Calculated properties

PBEsol predicts that Ga4NP2Sb (Pmm2, orthorhombic) has a volume of 19.4 A^3/atom.